DFT results

| formula | symmetry | system | functional | remark | highest-frequency Γ mode without LO–TO splitting [1/cm] |
|---|---|---|---|---|---|
| Sc5PdAl4 | P4/mmm | - | PBEsol | without LO-TO splitting | 290 |
| MgYRh₂Sn₂ | P-3m1, trigonal | - | HSE06 | without LO-TO splitting | 288 |
| V3Mo3Ge2 | Pmm2 | - | MACE-MPA-0 (machine-learned potential) | without LO-TO splitting | 254 |
| SbGaO₃ | P4mm, tetragonal | - | MACE-MPA-0+D3(BJ) (machine-learned potential) | without LO-TO splitting | 605 |
| ScPt₆Bi | P4/mmm, tetragonal | - | SevenNet-l3i5 (machine-learned potential) | without LO-TO splitting | 225 |
| C₁₂H₁₄Ru | P2₁2₁2₁, orthorhombic | 1.5 GPa | PET-OMAD-S+D3(BJ) (machine-learned potential) | without LO-TO splitting | 3129 |
| YLu₂As₃ | I4/mmm, tetragonal | - | SevenNet-l3i5 (machine-learned potential) | without LO-TO splitting | 172 |
| ordered Pd₂AgMg₀.₅Zn₀.₅ | P4/mmm, tetragonal | - | PET-MAD-S 1.6 (machine-learned potential) | without LO-TO splitting | 301 |